Calculated properties

Crystal	Space group	Case	Method	VBM depth below vacuum [eV]
triclinic KNaS2O7	No. 2	(010) face	r2SCAN+rVV10	7.53